First-principles data

At the CHGNet 0.3.0 (machine-learned potential) level, an ultrathin sheet of RuPd4AlI2 (+1% biaxial strain in its plane) shows an E(ε) − E(0) of 1.001 meV per atom and a mean in-plane stress (σxx + σyy)/2 (negative in compression) of 0.787 N/m.